[PBEsol] Mg3Y2Cu (space group P63/mmc, hexagonal), (10-10) slab, film 10.2 angstroms in thickness: surface energy = 0.98 J/m2
[r2SCAN+SOC] SnPtGe (space group F-43m), (110) surface, 4.4 Å film: work function = 4.55 eV
[HSE06] BaMgAu2Zn (space group I-4m2, tetragonal): density of states within about 0.2 eV of the Fermi level = 0.358 states/eV per atom
[r2SCAN+SOC] Sr2Ag (space group I4/mcm, tetragonal), (101) slab, film 15.8 angstroms in thickness (remark: doubtful: it includes the strain energy of another functional's geometry): surface energy = 0.44 J/m2